First-principles data

- Ba2GaNbN4 (space group C2/c): HSE06 ΔHf -0.76 eV/atom
- Ni9In6Ga2Sn (space group P6/mmm): r²SCAN bulk modulus 123 GPa
- FeMoO3 (space group R3c): r2SCAN+U with independent particles and r2SCAN+U's gap, where absorption reaches 1 per μm (remark: by direct transitions alone, 0.03 eV above the indirect gap) photon energy at α = 1 × 10⁴ cm⁻¹ 1.73 eV
- 1T'-TaTe2 (space group C2/m): optB88-vdW ΔHf -0.34 eV/atom
- TiSnO4 (411) (space group Pbca): r²SCAN γ_surf 1.24 J/m2
- ZnNiAl4O8 (space group F-43m): r2SCAN+U highest magnetic moment on any atom 1.68 μB, Js 0.00 T, energetic preference for ferromagnetism over the lowest-lying alternative ordering -2 meV per magnetic atom
- CsFe2GeAs (space group I4mm): r²SCAN highest magnetic moment on any atom 2.87 μB, Js 0.00 T, magnitude of the spin polarization at the Fermi level 0.00 %, energetic preference for ferromagnetism over the lowest-lying alternative ordering -219 meV per magnetic atom
- Ge2S3 (space group P63/mmc): vdW-DF-cx V/N 19.2 Å³ per atom
- Ag2CuAsS4 (space group I-4): HSE06 V/N 21.3 Å³ per atom
- (NO)(BF4) (space group Pnma): the Bethe-Salpeter equation for an X-ray absorption spectrum (on r2SCAN's bands) σ_abs at the first N K-edge XAS peak (BSE) 16.88 Mb
- HfGeCl6 (space group R-3): HSE06 calculated VBM–CBM gap 3.54 eV
- AgTe3 (space group Im-3m), wavelength: 633, thickness: 10: r2SCAN+rVV10 lowest of the three principal plasma energies 6.81 eV, principal plasma energy ratio ħω_p,mid/ħω_p,max 1, spectral width of the transparent region above the lowest plasmon frequency 0.00 eV, optical reflectivity at a wavelength of 633 nm 89 %, plasmonic quality factor −ε1/ε2 at 633 nm 3.80, lightness in CIE L*a*b* colour space 94
- Zr2NbSe (space group P4/nmm), spin-orbit: if heavy: linear response in r2SCAN electron-phonon coupling strength 0.77
- IrBO3 (space group P6322): r²SCAN κL along a at room temperature (BTE, r2SCAN) 47.88 W/m-K, b-axis lattice thermal conductivity at room temperature from the Boltzmann transport equation with r2SCAN 47.88 W/m-K, κL along c at room temperature (r2SCAN-BTE) 54.39 W/m-K, phonon MFP at 50% of cumulative κL at room temperature from the Boltzmann transport equation with r2SCAN 179.9 nm, r2SCAN-BTE orientationally averaged lattice thermal conductivity at room temperature in the isotopically pure limit 50.60 W/m-K, fractional four-phonon contribution to the inverse lifetime of heat-carrying phonons at room temperature from Boltzmann transport theory at the r2SCAN level 1.9 %
- HgSiO3 (space group I-4): r2SCAN0 V/N 19.5 Å³ per atom
- cubic BAs (space group F-43m): an independent-particle absorption spectrum (r2SCAN, shifted to G0W0's gap) calculated offset of the absorption edge above Eg 2.24 eV, refractive-index anisotropy at 589 nm 0.000, index of refraction n for 589 nm light 3.01; vs lab value: refractive index = 3.29 (zincblende, 298 K)
- PH4Br (space group P4/nmm): r2SCAN+rVV10 calculated VBM–CBM gap 4.59 eV
- Fe8OsAl6Si9 (space group P-1), temperature: 300, grain: 50: Boltzmann equation in r2SCAN average phonon linewidth-to-frequency ratio at room temperature from the Boltzmann transport equation with r2SCAN 0.82 %, Wigner coherence term as a fraction of the total lattice thermal conductivity at room temperature (r2SCAN, Boltzmann transport) 7.99 %
- Y2CrO5 (space group Pnma), (010) surface: r²SCAN γ_surf 1.11 J/m2
- MoTeO2F6 (space group Cm): r2SCAN+rVV10 total magnetic moment per atom 0.00 μB per atom
- C15 Laves phase BaPd2 (111) (space group Fd-3m): r²SCAN γ_surf 0.83 J/m2
- tetragonal garnet CaGeO3: HSE06 calculated smallest valence-to-conduction band separation at the same k-point 4.65 eV, calculated band gap including spin-orbit coupling 4.58 eV
- Ca3MgB8O16 (space group Pc): HSE06 calculated VBM–CBM gap 7.55 eV
- Tl2CdSiTe4 (space group I-42m): r²SCAN density 6.72 g/cm3, E_coh 2.74 eV/atom; vs lab value: density = 7.075 g/cm³ (tetragonal, X-ray density)
- Sc2IrO6 (space group P42/mnm): r²SCAN (remark: without scattering by spins) κL along a at room temperature (BTE, r2SCAN) 13.27 W/m-K, b-axis lattice thermal conductivity at room temperature from the Boltzmann transport equation with r2SCAN 13.27 W/m-K, κL along c at room temperature (r2SCAN-BTE) 14.12 W/m-K, r2SCAN-BTE orientationally averaged lattice thermal conductivity at room temperature in the isotopically pure limit 13.57 W/m-K, maximum directional lattice thermal conductivity at room temperature from the Boltzmann transport equation with r2SCAN 14.12 W/m-K
- Fe2Al2SiTe2 (space group P-3m1): r²SCAN ΔHf -0.29 eV/atom
- ZnSc26N27 (space group Fm-3m): r²SCAN elastic shear modulus 156 GPa, tensile modulus 375 GPa
- Lu3B3N (0001) (space group P-3m1): r²SCAN E_vac − EF 4.25 eV
- Cu3GaSe4 (space group Pmn21): r²SCAN ΔHf -0.39 eV/atom
- Ca9Sn3O2 (space group P-3m1): r²SCAN bulk modulus 49 GPa
- AcCd2Al2 (space group I4/mmm): r²SCAN total magnetic moment per atom 0.00 μB per atom
- SrTh2GeNb2O12 (space group C2/c): HSE06 calculated smallest valence-to-conduction band separation at the same k-point 5.40 eV